Calculated properties

## orthorhombic ordered In₀.₅Al₀.₅BP₂ in Amm2
PET-MAD-S 1.6 (machine-learned potential) results
G_Hill: 67.26 GPa
Young's modulus (Voigt–Reuss–Hill average): 165.9 GPa
maximum zone-centre vibrational frequency of the computational cell: 671.4 cm⁻¹
Poisson's ratio (Voigt–Reuss–Hill average): 0.233
empirically estimated Vickers hardness: 10.16 GPa
polycrystalline longitudinal elastic wave velocity vl: 7.371 km/s

## monoclinic NiPtAg₆Cu₈ in Pm
SevenNet-l3i5 (machine-learned potential) results
G_Hill: 32.24 GPa
Young's modulus (Voigt–Reuss–Hill average): 89.01 GPa
maximum zone-centre vibrational frequency of the computational cell: 261.1 cm⁻¹
mixing enthalpy with respect to R3m PtAg₃Cu₄ and R3m NiAg₃Cu₄: -6.855 meV atom⁻¹

## Co4HfZrSi4 in C2/m
MACE-MPA-0 (machine-learned potential) results
G_Hill: 101.2 GPa
Young's modulus (Voigt–Reuss–Hill average): 257.4 GPa

## GdScSi2 in Amm2
PET-OMat-S (machine-learned potential) results
G_Hill: 54.83 GPa
Young's modulus (Voigt–Reuss–Hill average): 136.1 GPa
Poisson's ratio (Voigt–Reuss–Hill average): 0.241
polycrystalline longitudinal elastic wave velocity vl: 5.529 km/s
transverse acoustic velocity vT in polycrystalline form: 3.230 km/s
Debye temperature from elastic constants: 390.2 K

## trigonal Cd₃Hg₃Se₅Te in P3m1
DFT (PBEsol) results
G_Hill: 13.90 GPa
Young's modulus (Voigt–Reuss–Hill average): 38.12 GPa
C11: 69.01 GPa
C12: 43.14 GPa
C13: 35.28 GPa

## trigonal CoPtNi in P3m1
MACE-MPA-0 (machine-learned potential) results
G_Hill: 99.32 GPa
Young's modulus (Voigt–Reuss–Hill average): 258.4 GPa
C11: 386.7 GPa
C12: 163.4 GPa
C13: 127.1 GPa
C33: 346.2 GPa

## In2Al2As3Sb in Amm2
PET-OMAD-S (machine-learned potential) results
G_Hill: 26.92 GPa
Young's modulus (Voigt–Reuss–Hill average): 69.49 GPa
maximum zone-centre vibrational frequency of the computational cell: 336.5 cm⁻¹
Poisson's ratio (Voigt–Reuss–Hill average): 0.291
empirically estimated Vickers hardness: 4.065 GPa
polycrystalline longitudinal elastic wave velocity vl: 4.335 km/s

## monoclinic Co₅AgPd in P2₁/m
MACE-MPA-0 (machine-learned potential) results
G_Hill: 75.38 GPa
Young's modulus (Voigt–Reuss–Hill average): 196.3 GPa
maximum zone-centre vibrational frequency of the computational cell: 275.7 cm⁻¹
mixing enthalpy with respect to R3̄m Co₅Pd₂ and R3̄m Co₅Ag₂: 6.123 meV atom⁻¹
Poisson's ratio (Voigt–Reuss–Hill average): 0.302
polycrystalline longitudinal elastic wave velocity vl: 5.301 km/s

## Pb3CdTe4 in C2/m
PET-OMat-S (machine-learned potential) results
G_Hill: 14.58 GPa
Young's modulus (Voigt–Reuss–Hill average): 38.88 GPa
Poisson's ratio (Voigt–Reuss–Hill average): 0.334
polycrystalline longitudinal elastic wave velocity vl: 2.761 km/s
transverse acoustic velocity vT in polycrystalline form: 1.380 km/s
Debye temperature from elastic constants: 142.6 K

## trigonal GeSi₅C₅Sn in P3m1
MACE-MPA-0 (machine-learned potential) results
G_Hill: 75.99 GPa
Young's modulus (Voigt–Reuss–Hill average): 194.5 GPa
C11: 247.2 GPa
C12: 72.74 GPa
C13: 103.2 GPa
C33: 283.7 GPa

## cubic ordered Al₀.₂₅Ga₀.₇₅N in P4̄3m
DFT (PBEsol) results
G_Hill: 108.9 GPa
Young's modulus (Voigt–Reuss–Hill average): 274.6 GPa
C11: 274.8 GPa
C12: 150.1 GPa
C44: 158.2 GPa
Poisson's ratio (Voigt–Reuss–Hill average): 0.261

## orthorhombic ordered Cd₀.₂₅Zn₀.₇₅O in Amm2
DFT (PBEsol) results
G_Hill: 26.98 GPa
Young's modulus (Voigt–Reuss–Hill average): 75.29 GPa